{"formula": "TaRhCo4", "sg": "F-43m", "xc": "PBEsol+SOC", "magnetization M [μB/atom]": 0.9}
{"formula": "ZnNi2Sb", "sg": "Fm-3m", "case": "on the lattice of MgNi2Sb", "xc": "OFR2", "magnetization M [μB/atom]": 0.0}